First-principles data

Crystal & Space group & Method & Result \\
\hline
Ba2Mn2As3F & Imm2 & r²SCAN & maximum on-site magnetic moment 3.99 μ_B; μ$_{0M}$ 0.00 T; magnitude of the spin polarization at the Fermi level 0.0 %; E(lowest non-FM order) − E(FM) -433 meV per magnetic atom \\
Na$_{2}$RuVO$_{6}$ & P1, no. 1 & r²SCAN+U & maximum on-site magnetic moment 1.20 μ_B; μ$_{0M}$ 0.00 T; E(lowest non-FM order) − E(FM) -92 meV per magnetic atom \\